DFT results

compound & symmetry & method & ΔE$_{f}$ [eV per atom] \\
\hline
monoclinic CsKLiBiO$_{3}$ & P2$_{1}$/m, No. 11 & DFT (r2SCAN) & -1.58 \\
cubic Na$_{4}$Ca(CN$_{2}$)$_{3}$ & Im$\bar{3}$m, No. 229 & DFT (r2SCAN) & -0.74 \\
monoclinic Y$_{2}$ThRu$_{6}$ & C2/c, No. 15 & DFT (r2SCAN) & -0.31 \\
monoclinic TlPF$_{6}$ & C2/c, No. 15 & r²SCAN+rVV10 & -2.74 \\